{"formula": "O diffusion along the (11-21)[1-100] symmetric tilt grain boundary in hcp Ru", "xc": "DFT (PBEsol)", "remark": "the same calculation in r2SCAN missed its lab check", "migration barrier of the interstitial O (along [1-100]) [eV]": 0.95, "migration barrier of the interstitial O (along [11-2-6]) [eV]": 0.95}
{"formula": "titanium monosilicide", "sg": "No. 62", "case": "anti-site disordering, LRO parameter 0.90, ordered = 1, random = 0", "xc": "LDA on PBEsol geometries", "remark": "run without spin, though such a defect may be magnetic", "density of states at the Fermi level [states/(eV atom)]": 0.50, "energy above the perfect crystal [eV/atom]": 0.145}